Simulation summary

Ti5VFe4 (R-3m) / DFT-r2SCAN / shear elastic modulus: 99 GPa / elastic modulus: 250 GPa
ZrFeF6 (R-3, no. 148) / DFT-HSE06 / calculated E_g (direct): 3.85 eV / calculated SOC-corrected band gap: 3.84 eV
N2O(101) (Pnma, no. 62) / r²SCAN+rVV10 / E_vac − E_VBM: 8.84 eV
ScS2 (C2/m, no. 12) / DFT-HSE06 / calculated bandgap: 1.53 eV